Compound, Space group, System, Functional, Remark, Result
orthorhombic Ba2CuO3, Immm, +2.4% (001) biaxial strain, PET-OMat-S (machine-learned potential), -, strain-induced change in total energy 7.747 meV atom⁻¹; ⟨σ_∥⟩ (tension positive) 2.815 GPa
tetragonal CuGa4AlTe8, P-42m, "ε_[001] = +1.5%, uniaxial", HSE06, -, lowest photon energy hν with α ≥ 10 μm⁻¹ 2.481 eV; 589 nm reflectivity 27.94 %; refractive index n (λ = 589 nm) 3.213; extinction coefficient κ (λ = 589 nm) 0.291; refractive index n (λ = 193 nm) 1.829; extinction coefficient κ (λ = 193 nm) 2.450
tetragonal Sr4ZnCdSn4O2S12, P-4, in the Sr4ZnCdGe4O2S12 lattice, PBEsol, -, bulk modulus B_0 60 GPa
trigonal WTi2S6, P-31m, -, r2SCAN, -, density of electronic states g(E) within roughly 0.2 eV on either side of the Fermi level 0.214 states/eV per atom; largest on-site spin moment 1.181 Bohr magnetons
tetragonal Rb2CaH4, I4/mmm, -, BEEF-vdW, -, formation enthalpy -0.37 eV per atom
orthorhombic Pb2SnZr3O9, Cmmm, -, PBEsol, -, median of the optical transition energies 5.519 eV
cubic Sc2Ru6B, Fm-3m, -, PBEsol, -, volume per atom 13.9 Å^3/atom
tetragonal Al4P3Bi, I-42m, -, PBEsol, doubtful, static dielectric constant ε_0 12.6
rhombohedral FeCo3Ni3, R3m, -, MACE-MPA-0 (machine-learned potential), -, lowest optical phonon frequency at Γ (imaginary shown as negative) 63.36 cm⁻¹
MgRh4Al3, Cmmm, -, PET-OMAD-S (machine-learned potential), without LO-TO splitting, highest phonon wavenumber at q = 0 (without LO–TO splitting) 388 cm⁻¹
cubic PdAgZnAl, F-43m, in the PdAgZnIn lattice, PBEsol, -, bulk modulus B_0 79 GPa
tetragonal AgGa2PSe2, I-4m2, +1% (001) biaxial strain, HSE06, -, volume per atom 23.6 Å^3/atom
tetragonal KTaF6, P4_2/mcm, -, PET-MAD-S 1.6 (machine-learned potential), -, volume per atom 16.6 Å^3/atom
monoclinic Mo2NbPtSe8, P2/m, pressurized to 2 GPa, r²SCAN+rVV10, -, density of electronic states g(E) within roughly 0.4 eV on either side of the Fermi level 0.572 states/eV per atom
tetragonal MnPtPd2, P4/mmm, -, PBEsol, -, second-order elastic constant C13 173.7 GPa; second-order elastic constant C33 279.4 GPa; second-order elastic constant C44 112.6 GPa; largest on-site spin moment 3.712 Bohr magnetons; E_MAE (easy axis > 0) -0.188 meV atom⁻¹; magnetocrystalline anisotropy energy density (positive for an easy axis) -2.106 MJ/m³
orthorhombic Ru3Pt, Imm2, -, HSE03, -, volume per atom 13.7 Å^3/atom